Compound; Symmetry; Theory; Remark; Excess enthalpy over a mechanical mixture of C2/c ZrBr₂I₂ and C2/c ZrCl₂I₂ [meV atom⁻¹]
ZrBrClI2; C2; r2SCAN0; doubtful: it includes the strain energy of another functional's geometry; 0.479